Simulation summary

Calculations on the recoil ejection of H from the surface of β-Si3N4(0001) covered with OH (6.0 nm⁻²) and NH (6.0 nm⁻²) (T = 0 K, cell area A = 1.50 nm², outward recoil ⊥ surface, H bound to 1 surface N, height −0.69 Å relative to the topmost atom) with r²SCAN+rVV10 on r²SCAN geometries (remark: not checked against measurements) yield an energy cost of removing a neutral hydrogen atom with all atomic positions fixed of 4.89 eV.

Calculations on the recoil ejection of F from the surface of initially bare Ru(0001), then modified (added F: 1.3 per nm²) (kick along the outward normal to the F atom, which has 3 F-Ru bonds to the surface and is outermost, 0.76 nm² cell at 0 K) with r²SCAN molecular dynamics (remark: this method missed its lab check on differences between elements' cohesive energies; the fragment may still share charge with the slab where its flight was stopped) yield a threshold recoil energy of 4.22 eV and a threshold recoil energy as a multiple of the removal energy without relaxation of 1.01.

With transition-state theory on r²SCAN+rVV10, we obtain for a lone Cr ad-atom on Cu(100) (remark: this method missed its lab check on barriers) a hop frequency per pathway in the easiest direction at 25 °C of 1.7e+06 s⁻¹, a hop frequency per pathway in the easiest direction at 100 °C of 3.1e+07 s⁻¹, a hop frequency per pathway in the easiest direction at 250 °C of 8.5e+08 s⁻¹ and a hop frequency per pathway in the easiest direction at 400 °C of 5.3e+09 s⁻¹.

Calculations on the thermal MoSi2 ALD cycle MoI4/purge/SiH3N(CH3)2/purge on Si-terminated hex-MoSi2(10-11) (doses: 10 Pa for 2 s then 100 Pa for 10 s, with 5 s purges) with a mean-field microkinetic model on rev-vdW-DF2 (worse than guessing on published processes) (remark: this model missed its lab check; growth from the precursor alone may be false; saturation is unsure, as dense layers rebuild the surface; unlimited, CVD-like growth from an endless supply of gas, off the film's composition, with solid C favoured; the amount may depend on the film's assumed reach; not yet steady) yield a net Mo atom uptake per ALD cycle at 200 °C of 8.9 atoms/nm² and a net Si atom uptake per ALD cycle at 200 °C of 5.9 atoms/nm².

With r²SCAN, we obtain for a H_{i}-Si_{Al} pair in rhombohedral LaAlO3 (defect charge 0, C1 point symmetry) (remark: may depend on the cell's size and k-points) a hydrogen–aluminum bond distance in the defect center of 1.838 Å, a mean Si–O distance (defect Si to 2 O neighbours) of 1.758 Å and a total spin magnetic moment of 0 μ_B.

With transition-state theory on r²SCAN+rVV10, we obtain for the reaction Si-O + NH3 → Si-NH2 + H-O of one molecule with one Si-O bond in a-CaMgSi2O6 (one scissile bond of 1.65 Å chosen for a low-energy product, 4 O around the attacked Si, 1 Si and 2 Mg around the leaving O at 113° and 125° to the scissile bond) (remark: not checked against measurements; a learned potential made the glass; other bonds change too; the search is unsure in glasses with a metal; no tunnelling or back reaction) a log10 of the reaction rate per bond in s⁻¹ at 400 °C, in equilibrium with the gas at 1 bar of -11.9 and a log10 of the reaction rate per bond in s⁻¹ at 900 °C, in equilibrium with the gas at 1 bar of -4.8.

With r²SCAN, we obtain for a Ge dangling bond (backed by three Ge) near the interface of GeO2 on Ge(001) (1.5 Å into the Ge from interface 2, total charge 0, reaction: Ge• + NH3 → Ge-NH2 + H) (remark: one path at one site in one model; the bonds that change differ from those named; the released atom ends up bonded, not free; an end point may not be fully relaxed; may include a change elsewhere in the stack; not checked against measurements) a transition-state energy relative to the isolated neutral dangling bond and gas-phase NH3 of 1.26 eV and an EFS relative to neutral DB + NH3(g) of 0.20 eV.

Calculations on Al on In's site next to Mo on In's site in bixbyite In2O3 (space group Ia-3) (charge +1, spin 1, on the In site with 6 O at a mean 2.18 Å and the In site with 6 O at a mean 2.19 Å, about C1 symmetry) with PBEsol on HSE06 geometries (remark: not a gapped ground state in this method) yield a total net spin on aluminum atoms of 0.01 electrons, a total net spin on indium atoms of 0.17 electrons, a total net spin on molybdenum atoms of 1.33 electrons and a total net spin on oxygen atoms of 0.49 electrons.

Calculations on the band of the Si-O stretch of OH bonded to Si (mixed with the motion of the slab's own bonds; one mode per cell) at the reacting site before the step O-HfCl3* + H2Se → O-HfCl2(SeH)* + HCl (earlier: HfCl4 binds at O-H and loses Cl as HCl) on α-cristobalite SiO2(101) with 4.9 single silanols per nm² (1.6 nm² cell) with rev-vdW-DF2 (remark: not checked against measurements) yield an out-of-plane IR intensity per cell of 1.2 km/mol.

With RPBE//rev-vdW-DF2, we obtain for N2O* → NO* + N* on Mo(110) precovered with 1.7 C6H6/nm² (periodic surface cell of 1.75 square nanometres) (remark: an adsorbed state may be short-lived; it may split as it lands; the barrier may be too high, as the path starts above the reactants' lowest state; the layer rearranges into a higher form than its reference, and a lower one may exist; a lower path, on which other bonds change too, may exist) an activation energy from the adsorbed reactant of 0.58 eV.

Calculations on the reaction of [Pb(H2O)6]²⁺ with HPO4²⁻ in water to give [Pb(HPO4)(H2O)4] and 2 H2O (ligand, in any protonation state: phosphate) with r²SCAN-D4/SMD//B3LYP-D4 with no outer waters (remark: the same calculation in ωB97M-V/SMD missed its lab check; the method's mean absolute error on like measurements is 10.1 log units) yield a log K for binding at 25 °C of 14.7.

Calculations on the reaction SiCl4 → SiCl3* + Cl* (dissociative adsorption) on anatase TiO2(101) without adsorbates (computational cell spanning 1.16 nm^2) with RPBE//r²SCAN+rVV10 (remark: r2SCAN+rVV10 missed its lab check on barriers; a barrierless path may exist) yield an activation energy from the adsorbed state of 0.45 eV, an E(TS) − E(separated reactants) of 0.82 eV, a reverse activation barrier Ea,r of 0.71 eV and an effective activation barrier E_eff (maximum height of any state above any preceding state) of 0.82 eV.

Calculations on a H_{i}-Ga_{Sn} pair in rutile SnO2 (charge +1, spin 1/2, about C1 symmetry, nucleus: Sn with 6 O at 2.06 to 2.08 Å, 4.67 Å from the atom with the most spin) with PBEsol on HSE06 geometries yield a net unpaired spin inside the atomic Voronoi polyhedron of -0.001 electrons.

Calculations on the reaction AlH3(N(CH3)3)* → AlH3* + N(CH3)3* on Al/Rh-terminated RhAl(110) precovered with 15.8 Al per nm² (1.01 nm² cell) with RPBE//rev-vdW-DF2 (remark: the barrier may be too high, as the path starts above the reactants' lowest state; the surface itself rearranges) yield a saddle-point energy with respect to the gaseous reactant of 0.09 eV and an ETS(covered) − ETS(clean), both relative to the gas phase of 1.52 eV.

Calculations on an O atom (bonded to 1 Ga and 2 Zn; 3.44 Å from the defect) at an O vacancy (charge 0; the missing O was bonded to 4 Zn; nearest metals Zn at 1.3 Å, Zn at 1.7 Å, Zn at 1.8 Å, Zn at 2.9 Å and Zn at 3.5 Å) in Ga-Zn-O in the amorphous phase (Ga:Zn at. ratio 1:5) with LAK on r²SCAN geometries (remark: such values missed their lab check; a learned potential made the glass) yield a C_Q(¹⁷O) of 4.59 MHz.

With r²SCAN on r²SCAN+rVV10 geometries, we obtain for a Cl atom (bonded to Si, and to Zr of the surface; Cl-Si 2.15 Å, Cl-surface Zr 2.81 Å) of intact adsorbed SiHCl3 on bare (-111) surface of monoclinic ZrO2 (surface concentration Γ = 0.75 nm⁻²) (remark: at best metastable, as a reacted form is lower) a Q_Bader of Cl (ground state) of -0.73 e, a Bader atomic charge q(Cl) in the core-hole final state, hole charge counted of 0.00 e and a number of electrons gained by the adsorbate on core-hole formation from Bader analysis, which overestimates the charge transfer of 0.19.